{"compound": "SiO₂/Si(001)", "system": "Si dangling bond (backed by three Si, a model of the Pb1 centre) near the interface, 0.6 Å into the Si from interface 2, total charge 0, reaction: Si-H + HF → Si-F + H2", "method": "HSE06", "remark": "one path at one site in one model; the products have a lower arrangement; not checked against measurements", "energy of the final state relative to the neutral passivated site alone and HF in the gas [eV]": -0.30}
{"compound": "an As dangling bond (backed by one Al, one Ga and one In) near the interface of Al2O3 on As-terminated In0.5Ga0.5As(001)", "system": "1.0 Å into the In0.5Ga0.5As from interface 2, the lower As-terminated (001) face of In0.5Ga0.5As against Al2O3, total charge 0, reaction: As-H + HF → As-F + H2", "method": "r²SCAN+rVV10", "remark": "one path at one site in one model; an end point may not be fully relaxed; not checked against measurements", "energy of the final state relative to the neutral passivated site alone and HF in the gas [eV]": 0.60, "reaction energy from separated reactants to separated products [eV]": 0.24}